First-principles data

According to SCAN, the Ti-W compound Ti2W3 [Fmmm] (-0.75% equibiaxial strain in (010)) has an electronic density of states near the Fermi level (within about 0.2 eV) of 1.043 states/eV per atom. At the PET-MAD-S 1.6 (machine-learned potential) level, LiCaAlP2 [Pmmm] (remark: without LO-TO splitting) shows a highest optical phonon frequency at Γ of 411 cm^-1. At the DFT-PBEsol level, tetragonal diruthenium trisilicide [P-4c2] (-3% [001] uniaxial strain) shows an average transverse strain of 0.882 %. At the DFT-PBEsol level, Cs2CuSbF6 [P4/mmm] (at 5 GPa) shows a cell volume per atom of 16.6 Å³ per atom.